Q: What does PET-OMat-S (machine-learned potential) give for Te substituting for P (site 1 of 2) in Mg3P2 [Ia-3] (1 in 16)?
A: The ΔE_sub is 0.4 eV.

Q: What does rSCAN give for Li3Au [Fm-3m, No. 225]?
A: The density of states N(E) averaged over approximately EF ± 0.4 eV is 0.314 states/eV per atom.